First-principles data

ordered Zr<sub>0.5</sub>Ti<sub>0.5</sub>O<sub>2</sub>, (001)-oriented film, ~8 Å slab cut parallel to {001} of the tetragonal parent structure, with Se occupying the outermost O sites
functional: PBE
electron affinity: 5.15 eV